Simulation summary

crystal & functional & smallest bond length between I of the adsorbate and Cu of the surface [Å] & r_max(C–Si), adsorbate-internal bonds [Å] & d(Si–I) in the adsorbate [Å] \\
\hline
SiI(CH3)3_ads on copper (111) & rev-vdW-DF2 & 2.78 & 1.87 & 2.55 \\